DFT results

At the r2SCAN level, P21/c HfO₂ with 6.25% of the cations replaced by Ce (film constrained in plane to the (001) net of the polar phase, biaxially strained by -2%, own lowest-energy orientation, alloy modeled by one Hf₃₀Ce₂O₆₄ SQS) (remark: not checked against measurements) shows a shortest axis of the pseudocubic unit cell of 4.957 Å, an intermediate pseudocubic lattice constant of 5.163 Å and a longest cell edge in the pseudocubic setting of 5.396 Å. According to PBEsol + Boltzmann transport with a constant relaxation time, Li2CuP (P63/mmc) (r2SCAN structure) (remark: the same calculation in r2SCAN missed its lab check on Hall coefficients for a constant mean free path; so anisotropic that a polycrystal's value can lie far from the mean) has an ordinary R_H at 295 K (H ∥ a, low-field limit, negative if electron-like) of -22.2 ×10⁻¹⁰ m³/C, a low-field ordinary R_H (295 K, H ∥ c) of 14.7 ×10⁻¹⁰ m³/C and an orientationally averaged weak-field ordinary Hall coefficient at 295 K of -9.89 ×10⁻¹⁰ m³/C. According to r²SCAN+rVV10, Hf₀.₅Zr₀.₅O₂ in the tetragonal P42/nmc structure with Y replacing 12.5% of the cations, charge-balanced by vacancies on 3.12% of the O sites (fully relaxed, single Hf₁₄Zr₁₄Y₄O₆₂ SQS) (remark: this method missed its lab check) has an average clamped static dielectric constant of 32.8, an ε_min^S (static, smallest principal value) of 24.5, an intermediate principal static dielectric constant at constant strain of 34.3 and a highest principal static k value at fixed strain of 39.7. According to a collision-limit estimate on ωB97M-V//PBE0-D3(BJ), the gas-phase reaction Zr(NMe2)3(OMe) → Zr(NMe2)2(OMe) + NMe2 (remark: not checked against measurements) has a log10 of the upper-bound first-order rate constant (s⁻¹) in the high-pressure limit at 200 °C of -20.4, a log10 of the upper-bound first-order rate constant (s⁻¹) in the high-pressure limit at 300 °C of -13.4 and a log10 of the upper-bound first-order rate constant (s⁻¹) in the high-pressure limit at 400 °C of -8.4. At the harmonic transition-state theory on r²SCAN+rVV10//rev-vdW-DF2 level, bond cleavage in CH₃C(CH)CH₂* yielding CH₃C(CH)CH* + H* on ε-TaN(101̄1) terminated by N atoms (remark: the same calculation in rev-vdW-DF2 missed its lab check on barriers) shows a log10(k_1/s⁻¹), forward step, T = 200 °C of 6.7, a log10(k_1/s⁻¹), forward step, T = 300 °C of 7.8, a log10(k_1/s⁻¹), forward step, T = 400 °C of 8.7 and a log10 k_b (s⁻¹ per site, unit coverages) at 300 °C of 2.1. At the optB88-vdW//rev-vdW-DF2 level, Al(CH3)2Cp adsorbed on Al-terminated Al3Ta(110) (remark: the same calculation in rev-vdW-DF2 missed its lab check on binding energies; some starts fell apart, so it may be short-lived) shows a harmonic free energy of adsorption at 10 Pa and 200 °C of 0.04 eV, a harmonic free energy of adsorption at 10 Pa and 300 °C of 0.35 eV and a harmonic free energy of adsorption at 10 Pa and 400 °C of 0.65 eV. According to r2SCAN, an O atom (bonded to 3 In; 2.46 Å from the defect) at an O vacancy (charge +2; the missing O was bonded to 3 In and 1 Ga; nearest metals In at 2.1 Å, Ga at 2.3 Å, In at 2.5 Å, In at 3.0 Å and Ga at 3.3 Å) in amorphous InGaZnO4 (remark: such values missed their lab check; a learned potential made the glass; includes a lasting rearrangement of the glass) has a ¹⁷O quadrupolar coupling constant C_Q of 6.54 MHz and an EFG asymmetry parameter η of 0.21. At the HSE06 level, S on Se's site in free-standing monolayer WSSe (Janus 2H) shows a charge state with the lowest formation energy at midgap E_F of 0.00 e and an only stable defect charge of 0.00 e. At the ωB97X-D3(BJ) level, gaseous PdOF⁺ (triplet, cation of: fluorooxopalladium) shows a Pd partial atomic charge (Hirshfeld) of 1.22 e, an O partial atomic charge (Hirshfeld) of 0.04 e, a F partial atomic charge (Hirshfeld) of -0.26 e, a Hirshfeld spin density on Pd of 0.49, a Hirshfeld spin density on O of 1.50 and a Hirshfeld spin density on F of 0.01. At the rev-vdW-DF2 level, a single Fe atom adsorbed on clean TiN(111) with Ti as the outermost layer (remark: functionals disagree on its spin) shows a minimum adatom–Ti distance in the ground-state adsorption geometry of 2.40 Å, an adsorption height at the most stable site, measured from the clean surface's topmost atom of 1.76 Å, a net atomic charge from Bader analysis at the most stable site of -0.78 e and a magnitude of the adatom's Hirshfeld magnetic moment (spin only) at the lowest-energy site of 1.74 Bohr magnetons. According to r²SCAN+rVV10, the band of the C-C stretch of CH bonded to two C and Hf (mixed with the bend of CH bonded to two C and Hf; the highest in wavenumber of 4 such; one mode per cell) at the reacting site after the step O-H* + Hf(MeCp)2Me(OMe) → O-Hf(MeCp)2(OMe)* + CH4 on hydroxylated α-Al2O3(0001), with 15.3 bridging OH per nm² (1.4 nm² cell) (remark: the product may have lower forms) has a mean length of the bonds involved in the stretch of 1.413 Å, a Cartesian interatomic force constant along the bond of 29.2 eV/Å² and a relative weight of the specified vibration in the band of 39 %. At the vdW-DF2 level, SnCl₄ over a complete fcc-hollow H adlayer on Ru(0001) (non-dissociative adsorption, θ = 0.99 nm⁻²) (remark: not checked against measurements) shows an E_slab+ads − E_slab − E_ads,free of -0.42 eV.